## HfSSe (P3m1), two-dimensional crystal, number of layers: 4
PET-MAD-S 1.6+D3(BJ) (machine-learned potential) results
cleavage energy: 0.3 J/m²

## Bi2Te3 (R-3m), two-dimensional crystal, number of layers: 3
PBE+D3(BJ) results
cleavage energy: 0.5 J/m²

## ordered Ta0.75Nb0.25S2 (P-3m1), two-dimensional crystal, number of layers: 3
r²SCAN+D3(BJ) results
cleavage energy: 0.5 J/m²

## In5GaSe6 (Cm), two-dimensional crystal, 1-layer
PET-MAD-S 1.6+D3(BJ) (machine-learned potential) results
cleavage energy: 0.3 J/m²

## ordered GaSe0.5S0.5 (P3m1), two-dimensional crystal, 1-layer
PBE+D3(BJ) results
cleavage energy: 0.3 J/m²

## InSbSeTe2 (R3m), two-dimensional crystal, 1-layer
PBE+D3(BJ) results
cleavage energy: 0.5 J/m²

## ordered SnS1.5Se0.5 (C2/m), two-dimensional crystal, 1-layer
PET-OMAD-S+D3(BJ) (machine-learned potential) results
cleavage energy: 0.5 J/m²

## delta-GaSe (P63mc), sheet, 1 layer
PBE+D3(BJ) results
cleavage energy: 0.3 J/m²